Calculated properties

## ScSi2NbO8 [I-4m2, tetragonal]
MACE-MPA-0 (machine-learned potential) results
incompressibility: 199 GPa